First-principles data

a 6-layer stack of WSe2 in AbA BcB CaC AbA BcB AbA stacking, sites lettered from the bottom, anions in capitals; DFT (LDA) (remark: not checked against measurements); vertical distance between the adjacent surface atomic planes of layers 1 and 2, counted from the bottom: 3.076 Å; vertical distance between the adjacent surface atomic planes of layers 2 and 3, counted from the bottom: 3.086 Å; vertical distance between the adjacent surface atomic planes of layers 3 and 4, counted from the bottom: 3.088 Å; vertical distance between the adjacent surface atomic planes of layers 4 and 5, counted from the bottom: 3.086 Å; vertical distance between the adjacent surface atomic planes of layers 5 and 6, counted from the bottom: 3.076 Å